- Cs₂TaI₄Br₂ [C2/m]: r2SCAN+rVV10 E_hull 0.0 meV atom⁻¹, atomisation energy per atom 3.36 eV atom⁻¹, ρ 5.17 g/cm³, SOC-corrected formation energy -1.272 eV atom⁻¹
- Ac3PN5 [I4/mcm]: DFT (r2SCAN) worst-axis ρ_0λ 61.8 ×10⁻¹⁶ Ω m², spin polarization P of the electric current -98 %
- Mg2MoO4(SeO3) [P21]: DFT (r2SCAN) electron effective mass along [100] 8.3 m₀, electron effective mass perpendicular to the ab plane 21 m₀, electron effective mass m_e* along the b direction 32 m₀
- Ba₂AlGe₂ [Ibam]: DFT (r2SCAN) worst-axis ρ_0λ 92.8 ×10⁻¹⁶ Ω m²